DFT results

O vacancy near the interface, SiO2 on Si3N4, 0.2 Å into the amorphous Si3N4 from interface 1, at a site bonded to 2 Si by r²SCAN (remark: one site in one model; one charge is only metastable; the glass itself may hold the carrier; the defect moves or rebonds away from this site; not converged with the cell's size; the same calculation in HSE06 missed its lab check) => (+2/+1) charge transition level above the VBM of amorphous Si3N4 -0.29 eV, (+2/0) charge transition level above the VBM of amorphous Si3N4 -0.80 eV